According to r2SCAN, monoclinic Na5Zr2F13 in C2/m, monoclinic has an rms displacement of Na along the a axis at 298 K of 0.125 Å, a r.m.s. amplitude of vibration of sodium parallel to the b axis at 298 K of 0.121 Å, an rms displacement of Na along c at 298 K of 0.133 Å, an rms displacement of Zr along the a axis at 298 K of 0.086 Å, a r.m.s. amplitude of vibration of zirconium parallel to the b axis at 298 K of 0.094 Å and an rms displacement of Zr along c at 298 K of 0.080 Å.
At the r2SCAN level, tetragonal HfVGe in P4/nmm, tetragonal shows an rms displacement of Hf along c at 298 K of 0.059 Å, a √⟨u_⊥c²⟩ of Hf at 298 K of 0.060 Å, an rms displacement of V along c at 298 K of 0.056 Å, a √⟨u_⊥c²⟩ of V at 298 K of 0.070 Å, an rms displacement of Ge along c at 298 K of 0.063 Å and a √⟨u_⊥c²⟩ of Ge at 298 K of 0.063 Å.
At the r2SCAN level, orthorhombic La7GdO12 in I2_12_12_1, orthorhombic shows an rms displacement of O along the a axis at 298 K of 0.088 Å, a r.m.s. amplitude of vibration of oxygen parallel to the b axis at 298 K of 0.089 Å and an rms displacement of O along c at 298 K of 0.089 Å.
According to r2SCAN+rVV10, HfNCl in R-3m has an rms displacement of Hf along c at 298 K of 0.073 Å, a √⟨u_⊥c²⟩ of Hf at 298 K of 0.060 Å, an rms displacement of N along c at 298 K of 0.078 Å, a √⟨u_⊥c²⟩ of N at 298 K of 0.069 Å, an rms displacement of Cl along c at 298 K of 0.084 Å and a √⟨u_⊥c²⟩ of Cl at 298 K of 0.094 Å.
According to r2SCAN, tetragonal cobalt digermanide (CoGe2) in I4/mcm, tetragonal has an rms displacement of Co along c at 298 K of 0.068 Å, a √⟨u_⊥c²⟩ of Co at 298 K of 0.094 Å, an rms displacement of Ge along c at 298 K of 0.087 Å and a √⟨u_⊥c²⟩ of Ge at 298 K of 0.072 Å.
According to r2SCAN, monoclinic copper(II) fluoride has an rms displacement of Cu along the a axis at 298 K of 0.093 Å, a r.m.s. amplitude of vibration of copper parallel to the b axis at 298 K of 0.102 Å, an rms displacement of Cu along c at 298 K of 0.082 Å, an rms displacement of F along the a axis at 298 K of 0.111 Å, a r.m.s. amplitude of vibration of fluorine parallel to the b axis at 298 K of 0.126 Å and an rms displacement of F along c at 298 K of 0.107 Å.
According to r2SCAN, α-SrGe(PO4)2 has an rms displacement of Sr along the a axis at 298 K of 0.086 Å, a r.m.s. amplitude of vibration of strontium parallel to the b axis at 298 K of 0.101 Å, an rms displacement of Sr along c at 298 K of 0.097 Å, an rms displacement of Ge along the a axis at 298 K of 0.064 Å, a r.m.s. amplitude of vibration of germanium parallel to the b axis at 298 K of 0.058 Å and an rms displacement of Ge along c at 298 K of 0.062 Å.
According to r2SCAN+rVV10, Ca2LaInTe4 in P2/m has an rms displacement of Ca along the a axis at 298 K of 0.121 Å, a r.m.s. amplitude of vibration of calcium parallel to the b axis at 298 K of 0.113 Å, an rms displacement of Ca along c at 298 K of 0.123 Å, an rms displacement of La along the a axis at 298 K of 0.107 Å, a r.m.s. amplitude of vibration of lanthanum parallel to the b axis at 298 K of 0.095 Å and an rms displacement of La along c at 298 K of 0.113 Å.